Computed values

When Pt3Zr3Sb4 (I-43d) is calculated with r2SCAN meta-GGA, the net spin moment is 0.00 μB per atom.
When beta-AgMgSb is calculated with r2SCAN+rVV10, the net spin moment is 0.00 μB per atom.